First-principles data

Calculations on Ba3In2O5F2 in I4/mmm with r2SCAN, without spin-orbit coupling, averaged at 300 K, over all directions yield an average hole effective mass of 0.83 m_0.